DFT-LDA predicts that Mo6SnPt (Pm-3) has an energy of mixing from Mo3Sn and Mo3Pt in the Pm-3n structure of -6.244 meV/atom.